non-crystalline SiO$_{2}$ bearing 4.1 fluorine atoms per nm², etch step (*O)3SiF + CHF3(g) → (*O)2SiF2 + *OCHF2 (CHF3 breaking the Si-O back bond), at the Si that starts bonded to F at 1.56, O at 1.61, O at 1.62 and O at 1.64 Å, whose 1.64 Å bond breaks, 1.45 nm² cell by rev-vdW-DF2//r²SCAN+rVV10 (remark: r2SCAN+rVV10 missed its lab check on barriers; a lower path may exist; one patch of a glass that a learned potential made; one site of one small amorphous model; the surface is metastable, as it has a lower form) -> E(TS) − E(adsorbed reactants) 2.71 eV, energy of the transition state with respect to the infinitely separated reactants 2.38 eV, activation energy of the reverse reaction 3.67 eV, overall energy barrier (largest rise from any state to a later one) 2.71 eV
GaAs, O–vacancy defect pair ($\mathrm{O_{As}}$–$\mathrm{V_{As}}$), net spin 1 μB at charge -1 and 0 μB at charge -2, in a metastable form at charge -1 by hybrid DFT (HSE06) (remark: one charge is never the lowest (negative U); the same atoms are lower as another defect; such values missed their lab check) -> E$_{rel}$ (q = -1, from the q = -2 geometry) 0.35 eV, E$_{rel}$ (q = -2, from the q = -1 geometry) 0.54 eV